In<sub>2</sub>RhY<sub>6</sub> [P-62m], Y<sub>In</sub><sup>×</sup> center, periodic cell with 27 atoms by HSE06 -> density of states within about 0.4 eV of the Fermi level 0.988 states/eV per atom
AlCr<sub>4</sub>Te<sub>8</sub> [F-43m] by r2SCAN -> magnetic moment 0.87 μB/atom
AgPtNb<sub>6</sub> [Pm-3], Ni<sub>Pt</sub> center, sublattice concentration 1/4 by HSE06 (remark: doubtful: it includes the strain energy of another functional's geometry) -> substitution energy 2.05 eV
InRh<sub>3</sub> [Pmmn] by r2SCAN -> volume 15.1 Å³/atom
Pd<sub>4</sub>NiIr<sub>4</sub> [Imm2] by HSE06 -> formation energy 0.18 eV/atom
CuAuSi<sub>2</sub> [P2/m], Si<sub>Cu</sub><sup>×</sup> center, 32-atom supercell, elemental reference states by PBEsol -> formation energy 1.36 eV
La<sub>6</sub>C<sub>2</sub>BiSb [Fm-3m] by PBEsol -> density of states within about 0.4 eV of the Fermi level 0.736 states/eV per atom, shear modulus (Hill average) 40.38 GPa, Young's modulus (Hill average) 101.0 GPa, highest zone-centre vibration of the computed cell 343.6 cm⁻¹, energy of mixing from La3CSb and La3CBi in the Pm-3m structure 0.817 meV/atom, Poisson's ratio (Hill average) 0.251
Cu<sub>2</sub>Bi<sub>2</sub>SrBaS<sub>6</sub> [Amm2] by HSE06 -> onset of strong absorption (10 per μm) 3.003 eV, reflectance at 589 nm 24.74 %, refractive index at 589 nm 2.979, extinction coefficient at 589 nm 0.000, refractive index at 193 nm 1.995, extinction coefficient at 193 nm 2.475
Al<sub>2</sub>Ga<sub>6</sub>SrBa [P4mm] by PBEsol (remark: doubtful) -> density of states within about 0.4 eV of the Fermi level 0.290 states/eV per atom
Y<sub>8</sub>MgS<sub>4</sub> [I4/m] by r2SCAN -> density of states within about 0.4 eV of the Fermi level 0.689 states/eV per atom
HfSeTe [P1], V<sub>Hf</sub><sup>×</sup> center (site 1 of 5), periodic cell with 30 atoms by r2SCAN -> density of states within about 0.4 eV of the Fermi level 0.277 states/eV per atom
AlGa<sub>3</sub>InP<sub>5</sub> [P1], Al<sub>Ga</sub><sup>×</sup> center (site 2 of 3), periodic cell with 40 atoms by r2SCAN -> mean outward shift of the defect site's first shell of neighbours 0.001 Å, largest shift of a host atom 0.004 Å
Al<sub>3</sub>NiMn<sub>2</sub>(110) [P4/mmm], 7.8 Å thick film by r2SCAN -> density of states within about 0.2 eV of the Fermi level 0.507 states/eV per atom, spin polarisation near the Fermi level -42.74 %, largest spin moment on one atom 3.844 μB
Al<sub>5</sub>Ag<sub>4</sub>(100) [P-1], 12.1 Å thick film by HSE12 -> work function 4.17 eV
GaVTa [Imma] by PET-OMat-S (machine-learned potential) -> bulk modulus 177 GPa
Ga<sub>7</sub>NAs<sub>6</sub> [I-4m2] by PBEsol+D3(BJ) -> calculated gap between filled and empty levels 0.149 eV
HgNa<sub>2</sub>F<sub>4</sub>(001) [C2/m], 15.3 Å thick film by r2SCAN -> ionization potential 6.92 eV
Al<sub>2</sub>Mn(010) [Fddd], 5.9 Å thick film by LDA (remark: doubtful: it includes the strain energy of another functional's geometry) -> surface energy 2.47 J/m2
Ca2FeN2 [C2/m], (001) surface, 5.6 Å film by r2SCAN (remark: not the ground state; doubtful) -> ionization potential 2.07 eV
rock-salt GaP [Fm-3m], (001) surface, 10.2 Å film by PBEsol -> calculated band gap 0.00 eV [measured: bulk GaP (zincblende, F-43m): band gap 2.25 eV (indirect)]
Zn<sub>2</sub>AgCu<sub>3</sub>Si<sub>2</sub>S<sub>8</sub> [C2] by PBEsol -> hole mass (harmonic mean over directions) 0.591 m_e, shear modulus (Hill average) 32.82 GPa, Young's modulus (Hill average) 87.37 GPa, highest zone-centre vibration of the computed cell 500.3 cm⁻¹, energy of mixing from Cu2ZnSiS4 and Ag2ZnSiS4 in the I-4 structure 15.37 meV/atom, Poisson's ratio (Hill average) 0.331
Sn<sub>2</sub>FeSr<sub>3</sub>O<sub>9</sub> [P-3m1] by PBEsol -> density of states within about 0.4 eV of the Fermi level 0.275 states/eV per atom, spin polarisation near the Fermi level -35.65 %, largest spin moment on one atom 3.110 μB
PdTi<sub>5</sub> [Cmmm], vanadium-on-Ti substitution (site 2 of 3), sublattice concentration 1/20 by HSE06 -> density of states within about 0.4 eV of the Fermi level 0.802 states/eV per atom
Cr<sub>7</sub>V(100) [I4/mmm], 10.0 Å thick film by r2SCAN -> density of states within about 0.2 eV of the Fermi level 0.797 states/eV per atom
CoFe<sub>2</sub>Mn<sub>3</sub> [Cmm2] by r2SCAN (remark: doubtful: it relaxed to a cell whose proportions differ from the given one's by over 8%) -> lowest optical phonon at the zone centre (negative if imaginary) -29.57 cm⁻¹
BaVS3 [Cmc21] by PBEsol -> magnetic moment 0.10 μB/atom
ScAsTe [P4/nmm] by v2-sregTM -> density of states within about 0.2 eV of the Fermi level 0.341 states/eV per atom
MgBa<sub>2</sub>S<sub>2</sub>I<sub>2</sub> [I4/mmm] by HSE06 -> calculated widest gap near the Fermi level 3.310 eV, calculated gap between filled and empty levels 3.310 eV
AuBa<sub>2</sub>P(110) [Fm-3m], 16.5 Å thick film by LDA -> ionization potential 3.31 eV
Zn<sub>4</sub>Cu<sub>4</sub>Ca(101) [I4/m], 3.8 Å thick film by HSE03 -> work function 3.89 eV
Sr2Mg5In3 [C222], Eu substituting for Sr, 1 in 6 by PBEsol -> density of states within about 0.4 eV of the Fermi level 0.655 states/eV per atom, spin polarisation near the Fermi level 29.60 %, net spin moment of the cell 7.031 μB, largest spin moment on one atom 6.903 μB
NbVB [I4/mmm], (100) surface, 6.6 Å film by r²SCAN+D3(BJ) -> density of states within about 0.2 eV of the Fermi level 0.774 states/eV per atom